WPtNi2Ge2 [P4mm] | r²SCAN | density 13.05 g/cm^3 | average nearest-neighbour interatomic distance 2.408 Å | unit cell dimension a 3.648 Å | lattice constant c 6.133 Å | ⟨d⟩ from the Pt site to its 13 NNs 2.862 Å
Al1 Ba1 F1 O4 Sr2 [I4/mcm], ε_biax = -0.8% in the (110) plane | HSE06 | ε_⊥ (normal to the (110) plane) 0.564 %
Al2 As1 Ga2 N2 P1 [Pm] | LDA (remark: doubtful: it includes the strain energy of another functional's geometry) | ΔE vs. Cm order -1.268 meV/atom
MgSn3O4 [P4mm] | rev-vdW-DF2 | atomic volume 17.9 A^3/atom
Cu1 Nb1 Ni2 Ti1 [Ama2] | HSE06 | mean density of states in a window of roughly ±0.4 eV centred on E_F 0.544 states/eV per atom
Hf1 O6 Pt1 Sr2 [C2/m], under 10 GPa | SevenNet-0 (machine-learned potential) | atomic volume 12.6 A^3/atom
Ge2 Lu2 Zn1 [Immm] | BLYP | mean density of states in a window of roughly ±0.2 eV centred on E_F 0.681 states/eV per atom
Co1 Ge1 Ni3 Si1 [P3m1], under 3 GPa | LDA | atomic volume 10.5 A^3/atom
La5As4Bi [I4/mmm], -3% uniaxial strain along [110] | revTPSS | atomic volume 29.8 A^3/atom
open-framework elemental silicon (Si24) [Cmcm], sheared by +1.12% between the [010] and [100] axes | HSE06 | average nearest-neighbour interatomic distance 2.336 Å | shortest Si–neighbor distance in the first coordination shell 2.332 Å | longest Si bond length in the first coordination shell 2.372 Å
B4 Zr5 [R3̄m] | rev-vdW-DF2 | calculated E_gap 0.00 eV
β-niobium subcarbide, under 3 GPa | r²SCAN | volume change -1.162 %
Bi4 Cs1 K2 Rb1 Sr4 [I4mm] | PBEsol | m_e* 0.16 m_e
NaLi2YP2 [P-3m1] | MACE-MPA-0 (machine-learned potential) | ΔE_f -0.92 eV atom⁻¹
V3NbMn2 [P4/mmm] | LDA | atomic volume 12.4 A^3/atom
Co1 Fe1 Ge4 Y2 [C2], C2-ordered | SevenNet-0 (machine-learned potential) | ΔE_f -0.60 eV atom⁻¹